Computed values

Crystal; Symmetry; Case; Method; Electron affinity χ [eV]
ZnMgO2; P3m1; (11-20) face, 8.2 Å thick film; LDA; 4.1
InSc4N5; Immm; (0 1 0) face, 4.5 Å thick film; LDA; 3.3
ZrHfO4; I-4m2; (1 0 0) face, 6.0 Å thick film; PBE; 2.8
PbBr2; R-3m; two-dimensional (2D) nanosheet, 2L; r²SCAN+rVV10; 4.2
Ga2InSb3; I-4m2; (1 0 0) face, 4.4 Å thick film; PBEsol+D3(BJ); 3.9
Ga5P4Sb; Imm2; (1 0 0) face, 4.0 Å thick film; HSE06@PBE; 3.5
In2O3; -; (0001)-oriented film, thickness ≈ 10 Å, Y substituted for the outermost In; revTPSS; 1.7
Si4C3Ge; Cm; (0 1 0) face, 8.0 Å thick film; revPBE; 4.1